Simulation summary

HSE06 hybrid DFT gives a nitrogen-for-oxygen substitution in anatase O2Ti (#141) (charge +2, spin 1/2, about Cs symmetry, nucleus: Ti with 5 O at 1.84 to 2.09 Å and 1 N at 1.97 Å, 1.97 Å from the atom with the most spin) (remark: this charge is never the stable one) a ⁴⁷Ti Fermi contact term a_iso of 4.05 MHz, an anisotropic HFCC b(⁴⁷Ti) in A∥ = A_iso + 2b of 0.23 MHz, a CQ(⁴⁷Ti) of 32.6 MHz, an asymmetry parameter η of 0.22, an integrated spin magnetization in the atom's Voronoi volume of -0.023 electrons and a s contribution to the site's PAW-sphere spin magnetisation of -0.002 electrons.